Calculated properties

[HISS] Pt2ZnGa2, (100)-oriented film, about 14 Å thick, orientation given in the ordered crystal's axes, with indium in place of the outermost gallium: DOS near EF (about ±0.2 eV) = 0.281 states/eV per atom
[HSEsol] BaIr (space group R-3m): DOS near EF (about ±0.2 eV) = 0.557 states/eV per atom, spin polarization ratio near the Fermi energy = -25.32 %, largest single-site spin moment (m_max) = 0.552 μB